DFT results

Formula; Case; Theory; Remark; Result
one Ne atom on free-standing monolayer 1H-MoS2 with a vacancy of one Mo and three of its S neighbours (cut from the upper face); -; RPBE-D3(0) on r2SCAN+rVV10 geometries; "r2SCAN+rVV10 missed its lab check on the few such cases measured; the defect has reconstructed, with an atom moved to another site; partly strain, at r2SCAN+rVV10's lattice constant"; "saddle-point energy for passage through the sheet, referenced to the gas phase 2.92 eV; ΔE‡ for permeation from the upper-side physisorbed minimum 2.97 eV"
Si; Sb–Pt defect pair (Sb_Si–Pt_Si), ground-state configuration in each charge state; r2SCAN meta-GGA; the spin is unsure; "relaxation volume in charge state 0 10.8 Å³; minimum dE_f/dε over defect orientations for biaxial tensile strain in the (001) plane, charge state 0 -150 meV/%; maximum dE_f/dε over defect orientations for biaxial tensile strain in the (001) plane, charge state 0 -49 meV/%; strain derivative of the defect formation energy for uniaxial stress along [110] (tensile strain positive), charge state 0, minimum over defect orientations -96 meV/%; highest slope of formation energy vs. tensile strain among defect orientations, uniaxial stress along [110], charge 0 27 meV/%"